According to rev-vdW-DF2, the band of the Hf-O stretch of OH bonded to Hf (mixed with the motion of the slab's own bonds; the higher in wavenumber of 2 such; one mode per cell) at the reacting site before the step O-H* + O-Hf(OH)3* → (O)2Hf(OH)2* + H2O (earlier: HfCl4 binds at O-H and loses Cl as HCl, then H2O replaces the grafted group's Cl with OH, releasing HCl (three times)) on a-SiO2 terminated by OH at an areal density of 4.1 nm⁻² (1.5 nm² surface cell) (remark: not checked against measurements; one small patch, and a learned potential made the glass; less sure, as it couples to atoms that were held) has a per-cell infrared absorption intensity for light polarized normal to the surface of 210 km/mol.